r2SCAN with spin–orbit coupling run on V₅Rh₄Ir (space group P4/mmm) finished: magnetocrystalline anisotropy coefficient = 0.030 MJ/m³, magnetocrystalline anisotropy energy = 0.013 meV per magnetic atom
HSE06 with spin–orbit coupling run on Ti3GaC2 (space group P63/mmc), holes finished: max. power factor/τ (T = 300 K) = 2.0 ×10¹⁰ W/(m K² s), max. power factor/τ (T = 600 K) = 6.5 ×10¹⁰ W/(m K² s), max. power factor/τ (T = 900 K) = 11 ×10¹⁰ W/(m K² s)